Simulation summary

Within PBEsol on HSE06 geometries, Sr on Hf's site next to Ti on Hf's site in monoclinic HfO2 (P21/c) (charge -1, spin 1/2, about C1 symmetry, nucleus: Hf with 7 O at 2.04 to 2.21 Å, 2.16 Å from the atom with the most spin) (remark: this charge is never the stable one; the isotropic part lacks core polarization) is found to have a ¹⁷⁷Hf isotropic hyperfine parameter a_iso of -9.38 MHz and a ¹⁷⁷Hf anisotropic hyperfine parameter b (A∥ = a + 2b) of -0.43 MHz.